Calculated properties

We ran DFT-r2SCAN on a neutral W vacancy (V_W) in W2C (tungsten hemicarbide) (Pbcn) (supercell of 24 atoms) and found that its average DOS within approximately ±0.4 eV of the Fermi level is 0.419 states/eV per atom. When a Ta-on-Nb substitution (Ta_Nb) in WNbSe2Te2 (P3m1) (on 1 of 4 sublattice sites) is calculated with r2SCAN+rVV10, the average DOS within approximately ±0.4 eV of the Fermi level is 0.404 states/eV per atom. When ordered WGe0.5Si1.5 (P2/m) is calculated with LAK, the average DOS within approximately ±0.4 eV of the Fermi level is 0.107 states/eV per atom. We ran DFT-PBE on a neutral V vacancy (site 2 of 2) in VN (P63/mmc) (32-atom cell) and found that its average DOS within approximately ±0.4 eV of the Fermi level is 0.506 states/eV per atom and its electron spin polarization in an energy window around E_F is -3.05 %. We ran PBE+D3(BJ) on tantalum tungsten molybdenum sulfide (TaWMo2S8) (Pmm2) and found that its average DOS within approximately ±0.4 eV of the Fermi level is 0.217 states/eV per atom. When MgZn2As2P4 (P-42m) is calculated with DFT-r2SCAN, the average DOS within approximately ±0.4 eV of the Fermi level is 0.244 states/eV per atom. We ran TPSS on TiIrSi2 (P21/m) and found that its average DOS within approximately ±0.4 eV of the Fermi level is 0.539 states/eV per atom. When a Zn-on-Si substitution (Zn_Si) (next to 2 Ge and 6 Ni) in ordered NiSi0.75Ge0.25 (Pm) (doped with 16.7% zinc) is calculated with DFT-PBE, the average DOS within approximately ±0.4 eV of the Fermi level is 0.270 states/eV per atom.